compound & space group & theory & result \\
\hline
MnPO$_4$ & Cmcm, no. 63 & r2SCAN & max. atomic moment 3.24 μ_B; saturation magnetization 0.72 T; Fermi-level spin polarization magnitude 100 %; E(lowest non-FM order) − E(FM) 5 meV per magnetic atom \\
Fe$_4$Co$_4$C & I4/mmm, no. 139 & r2SCAN & max. atomic moment 2.75 μ_B; saturation magnetization 2.13 T; Fermi-level spin polarization magnitude 40 %; E(lowest non-FM order) − E(FM) 325 meV per magnetic atom \\
Ba$_3$TiTc$_2$O$_9$ & P$\bar{3}$m1, no. 164 & r2SCAN & max. atomic moment 1.50 μ_B; saturation magnetization 0.00 T; E(lowest non-FM order) − E(FM) -292 meV per magnetic atom \\
EuAgSb & P6$_3$/mmc, no. 194 & r2SCAN & max. atomic moment 6.92 μ_B; saturation magnetization 1.00 T; Fermi-level spin polarization magnitude 99 %; E(lowest non-FM order) − E(FM) 6 meV per magnetic atom \\